DFT results

Crystal  Space group  Case  Method  Remark  Surface energy [J/m²]
Ag₂Cu  Fmmm  (110) surface plane, film 7.6 angstroms in thickness  DFT-PBEsol  -  1.39
La₅As₄Bi  I4/mmm  (110) surface plane, film 12.4 angstroms in thickness  PET-OMat-S (machine-learned potential)  -  0.48
Pt₃Ni  R-3m  (11-20) surface plane, film 6.8 angstroms in thickness  DFT-HSE06  doubtful: it includes the strain energy of another functional's geometry  2.10
CaRuRhC₂  I-4m2  (100) surface plane, film 11.1 angstroms in thickness  DFT-PBEsol  -  1.62
Mg3ZnAl3  P63/m  (10-11) surface, 7.7 Å film  DFT-PBEsol  -  0.95
Au₃Cu  R-3m  (11-20) surface plane, film 8.5 angstroms in thickness  vdW-DF3-opt2  doubtful: it includes the strain energy of another functional's geometry  1.36
SmAsTe  Pnma  (010) surface plane, film 4.0 angstroms in thickness  DFT-PBEsol  -  0.62
CdGeN2  I-42d  (110) surface, 5.2 Å film  DFT-PBEsol  -  1.59
TaWCN  P-6m2  (11-20) surface plane, film 5.8 angstroms in thickness  DFT-PBEsol  -  3.43
LaRu2Si2N  I4/mmm  (100) surface, 10.2 Å film  DFT-HSE06  doubtful: it includes the strain energy of another functional's geometry  2.08
Ca₂Sn₂AsP  P4mm  (110) surface plane, film 5.9 angstroms in thickness  DFT-HSE06  doubtful: it includes the strain energy of another functional's geometry  0.44
Co₅Al  P-62m  (10-10) surface plane, film 7.4 angstroms in thickness  DFT-r2SCAN  -  2.54
KCuTe  P6₃/mmc  (11-20) surface plane, film 11.0 angstroms in thickness  DFT-PBEsol  -  0.40
CuInS₂  Pnma  (100) surface plane, film 12.8 angstroms in thickness  PBEsol+D3  doubtful: it includes the strain energy of another functional's geometry  0.75
LaAlWO₆  P312  (11-20) surface plane, film 10.1 angstroms in thickness  PET-OMat-S (machine-learned potential)  -  1.08
CsRbCd2P2  P-3m1  (11-20) surface, 8.8 Å film  DFT-PBEsol  -  0.42
Sr₂YTaO₆  P2₁/c  (010) surface plane, film 11.7 angstroms in thickness  HISS+SOC  doubtful: it includes the strain energy of another functional's geometry  1.31
TiNbGe₂Si₂  C2  (100) surface plane, film 8.5 angstroms in thickness  DFT-PBEsol  -  1.92
Cr₂As  P4/nmm  (100) surface plane, film 7.0 angstroms in thickness  DFT-PBEsol  -  2.03
MgTiNi  P4/nmm  (100) surface plane, film 4.5 angstroms in thickness  PET-OMat-S (machine-learned potential)  -  1.62
L12 VRh₃  -  (111) surface plane, film 8.7 angstroms in thickness  DFT (LDA)  doubtful: it includes the strain energy of another functional's geometry  2.68
SmRhO₃  Pnma  (100) surface plane, film 5.7 angstroms in thickness  MACE-MPA-0 (machine-learned potential)  -  1.28
La₂Rh₂In₃  C2/m  (100) surface plane, film 14.1 angstroms in thickness  DFT-PBEsol  -  1.07
scheelite-type CaMoO₄  -  (001) surface plane, film 5.7 angstroms in thickness  CHGNet 0.3.0 (machine-learned potential)  -  0.27